{"formula": "N in place of O in the W(001)/Hf0.5Zr0.5O2 (orthorhombic)/W(001) heterostructure", "case": "N = 7.5×10¹³ cm⁻², 1.9 Å from the electrode's outermost plane at interface 1, site with 2 Hf and 1 W bonds", "xc": "DFT-PBEsol", "remark": "one site in one model", "number of electrons transferred from the defect to the electrode (Bader)": -0.19, "charge state of the N atom by Bader charge partitioning [e]": -1.52}
{"formula": "O_i in an a-ZrO2 stack with TiN(001) electrodes on both sides", "case": "1.9 Å from the outermost atomic plane of the electrode at interface 1, 8.6×10¹³ cm⁻²", "xc": "DFT-HSE06", "remark": "one site in one model; includes another atom's leaving its site", "number of electrons transferred from the defect to the electrode (Bader)": -0.01, "charge state of the O atom by Bader charge partitioning [e]": -1.33}